First-principles data

r2SCAN+rVV10 predicts that orthorhombic La2YCuTe5 [Cmc2_1] has an electrons per atom (filled shells, Te 5s) of 1.7, a band centre from the valence band top (filled shells, Te 5s) of -11.13 eV, an electrons per atom (filled shells, Te 5p) of 4.5 and a band centre from the valence band top (filled shells, Te 5p) of -2.77 eV.
DFT (r2SCAN) gives Y3MgCu8 [R3m] an electrons per atom (filled shells, Y 4d) of 2.5, a band centre from the Fermi level (filled shells, Y 4d) of -2.32 eV, an electrons per atom (filled shells, Cu 3d) of 9.7 and a band centre from the Fermi level (filled shells, Cu 3d) of -3.19 eV.
r2SCAN+rVV10 gives tetragonal K2TlVSe4 [I-42m] an electrons per atom (filled shells, K 3p) of 6.0, a band centre from the valence band top (filled shells, K 3p) of -13.28 eV, an electrons per atom (filled shells, Tl 6s) of 1.8, a band centre from the valence band top (filled shells, Tl 6s) of -4.07 eV, an electrons per atom (filled shells, Tl 6p) of 1.1 and an electrons per atom (filled shells, V 3d) of 3.7.
DFT (r2SCAN) gives orthorhombic SrGeOS [Pbcm] an electrons per atom (filled shells, Ge 4s) of 1.5, a band centre from the valence band top (filled shells, Ge 4s) of -5.48 eV, an electrons per atom (filled shells, Ge 4p) of 1.7, a band centre from the valence band top (filled shells, Ge 4p) of -2.99 eV, an electrons per atom (filled shells, O 2p) of 5.1 and a band centre from the valence band top (filled shells, O 2p) of -3.60 eV.